DFT results

[DFT-r2SCAN] a-InGaZnO4 obtained at a quenching rate of 270 K ps⁻¹, O atom (bonded to 1 In, 1 Ga and 1 Zn; 3.54 Å from the defect) at an O vacancy holding one H (charge +1; as H on metal; the missing O was bonded to 2 In, 1 Ga and 1 Zn; nearest metals Ga at 1.8 Å, Zn at 2.2 Å, In at 2.6 Å, In at 2.8 Å and Ga at 3.3 Å) (remark: such values missed their lab check; a learned potential made the glass): C_Q(¹⁷O) = 5.20 MHz, quadrupolar asymmetry = 0.40